First-principles data

Formula & Space group & Case & Theory & Remark & Result \\
\hline
Nb2TaTiN4 & No. 99 & (110) surface plane, 4.3 Å film & r2SCAN & - & WF 2.84 eV \\
CaGe2P2 & No. 166 & free-standing 2D crystal, 1 layer & r2SCAN+rVV10 & - & ionization potential 4.96 eV \\
AgMgBaGe2 & No. 119 & In_Ge, 1 in 18 & optB88-vdW & doubtful: it includes the strain energy of another functional's geometry & substitution energy E_sub 0.20 eV \\
FeB & No. 63 & Mo_Fe, 1 in 12 & PBEsol & doubtful: two programs disagree under PBEsol & substitution energy E_sub 0.57 eV \\
Ga2In4P3As3 & No. 6 & Si_Ga (next to 1 As and 3 P), 1 in 4 & HSE06 & - & calculated widest band gap in the vicinity of the Fermi level 0.470 eV; calculated HOMO-LUMO energy gap ΔEHL 0.000 eV \\
PdRb3F5 & No. 127 & Cl_F (next to 4 Rb), 1 in 20 & SevenNet-0+D3(BJ) (machine-learned potential) & - & substitution energy E_sub 1.49 eV \\
BiYAl2O6 & No. 8 & - & r2SCAN & - & formation energy -2.88 eV/atom \\
CaSrSi4 & No. 164 & Na_Ca, 1 in 4 & vdW-DF-C09 & - & substitution energy E_sub 1.54 eV \\
Ga2CuTi6 & No. 189 & Mg_Ti (12-fold site), 1 in 18 & r2SCAN+SOC & - & mean density of states in a window of roughly ±0.4 eV centred on EF 1.003 states/eV per atom \\
PtLa6Se3S2 & No. 2 & neutral Pt_La (next to 2 Pt, 1 S and 3 Se), 36-atom cell & r2SCAN & - & mean density of states in a window of roughly ±0.4 eV centred on EF 0.526 states/eV per atom \\
W3Mo & P4/mmm & neutral H interstitial, 32-atom cell & PBEsol & - & mean density of states in a window of roughly ±0.4 eV centred on EF 0.534 states/eV per atom \\
GaCd2AgSe4 & No. 121 & (100) surface plane, 15.0 Å film & LDA & - & electron affinity χ 5.33 eV \\